DFT results

formula	symmetry	system	theory	remark	result
B1 Mg3 N3	P4/mmm	-	vdW-DF2	-	elastic constant C33 259.1 GPa; elastic constant C44 41.25 GPa; Poisson's ratio (Hill average) 0.270; longitudinal speed of sound in a polycrystal 8.608 km/s; transverse speed of sound in a polycrystal 4.830 km/s; elastic Debye temperature 709.7 K
Co1 Pd1 Pt4	Pmmm	lattice parameters set to PdCoNi₄ values	DFT (PBEsol)	-	density of states within about 0.2 eV of the Fermi level 1.145 states/eV per atom; spin polarisation near the Fermi level -2.27 %; largest spin moment on one atom 1.260 μB; magnetocrystalline anisotropy (positive for an easy axis) 0.027 meV/atom; magnetocrystalline anisotropy per volume (positive for an easy axis) 0.382 MJ/m³; orbital moment of the most magnetic element -0.010 μB
Hg2 U1	P6/mmm	+3.6% (0001) biaxial strain	DFT (PBEsol)	-	density of states within about 0.2 eV of the Fermi level 1.388 states/eV per atom; mean Fermi velocity 2.058 10⁵ m/s; spin polarisation near the Fermi level 60.36 %; largest spin moment on one atom 2.630 μB; energy relative to the unstrained cell 30.32 meV/atom; mean in-plane stress, positive in tension 5.749 GPa
Br6 Na2 U1	Fm-3m	-	PBEsol+SOC	-	largest spin moment on one atom 1.658 μB; largest orbital moment on one atom, in size 3.214 μB
Fe2 Mn5 Pd7	P4/mmm	-	r2SCAN meta-GGA	not the ground state	magnetic moment 2.14 μB/atom
B4 Co3 Fe4 Pt1	Amm2	-	PET-OMat-S (machine-learned potential)	-	lowest optical phonon at the zone centre (negative if imaginary) 103.3 cm⁻¹
Fe3 Hf4 Mn1	P4/mmm	pressure: 8 GPa	r²SCAN+SOC	-	magnetic moment 0.04 μB/atom
Pb2 Sc6 Sn1 Zn6	C2/m	-	SevenNet-l3i5 (machine-learned potential)	-	lowest optical phonon at the zone centre (negative if imaginary) 26.90 cm⁻¹